formula  space group  system  theory  remark  CBM depth below vacuum [eV]
HfZr2TiS8  Pm  sheet, 1 layer  r2SCAN+D3(BJ)  -  5.61
Cu₂CrS₄  -  nanosheet  DFT (r2SCAN)  -  5.10
PbZnTe₂  -  nanosheet  DFT (PBEsol)  doubtful  4.23
ullmannite-type IrSbSe (001) surface  -  6.2 Å film  TASK  -  4.15
InCdTiCl6  P312  (11-20) surface, 6.6 Å film  DFT (r2SCAN)  -  4.12
trigonal MnPbTeO₆ (11-20) surface  No. 149  7.7 Å film  HLE16  not the ground state  7.55
beta-sodium azide (10-10) surface  -  5.3 Å film  DFT (LDA)  -  2.38
monoclinic SrAgVTe₃ (010) surface  No. 11  8.4 Å film  hybrid DFT (HSE06)  -  3.98
orthorhombic ScIn₃AlN₅ (100) surface  No. 44  5.1 Å film  hybrid DFT (HSE06)  doubtful: the cell's symmetry or starting geometry may have kept it from a lower structure  4.26
LaHBr2  P63/mmc  sheet, 1 layer  vdW-DF2  -  4.03
tetragonal MgZn₃O₄ (100) surface  No. 139  4.3 Å film  PBEsol+D3(BJ)  -  3.41
HgZn3Se4  P3m1  (11-20) surface, 6.1 Å film  N12  -  3.73
monoclinic Hf₄S₇Se  No. 8  nanosheet, 2 layers  rVV10  -  5.24
CuC₄N₂H₄Cl₂  -  nanosheet  SCAN+rVV10  -  4.53
InGaPSb  Pmm2  (100) surface, 10.5 Å film  r2SCAN+rVV10  -  4.03
MgLa2HfO6  R-3  (11-20) surface, 11.4 Å film  HISS  -  1.45
monoclinic Ga₃AlBAs₅ (010) surface  No. 8  5.8 Å film  PBEsol+D3(BJ)  -  4.92
orthorhombic Rb₂CuCl₂Br₂ (100) surface  No. 64  8.1 Å film  DFT (PBEsol)  -  4.59
cubic barium hexaboride (311) surface  No. 221  3.8 Å film  hybrid DFT (HSE06)  -  3.17
rhombohedral tungsten disulfide  -  nanosheet, 1 layer  HSEsol  -  3.83
rhombohedral MgSc₂MnO₆ (11-20) surface  No. 148  10.5 Å film  DFT (LDA)  -  4.72
1T-HfS2  P-3m1  sheet, 3 layers  r2SCAN+D3(BJ)  -  5.12
rhombohedral NaInSe₂ (11-20) surface  No. 166  9.9 Å film  DFT (PBEsol)  -  3.95
hexagonal RbZnP (11-20) surface  No. 194  6.1 Å film  r2SCAN+D4  -  2.36